Simulation summary

Task: estimate the LDA result for HgZnSn2Sb4 (I-4) (pressure: 4.5 GPa).
Answer: calculated energy band gap 0.00 eV